Within HSE, hexagonal FrInTe2 (space group P63/mmc) is found to have a formation energy of -0.66 eV per atom.
trigonal H2As2ZrO6 (space group P-3) was studied in LDA, where its formation energy equals -1.78 eV per atom.
orthorhombic TiMoSi2 (space group Pmn21) was studied in HSE (remark: doubtful: it includes the strain energy of another functional's geometry), where its formation energy equals -0.57 eV per atom.
W3VGeSi7 (space group P4mm) was studied in HSE (remark: doubtful: it includes the strain energy of another functional's geometry), where its formation energy equals -0.34 eV per atom.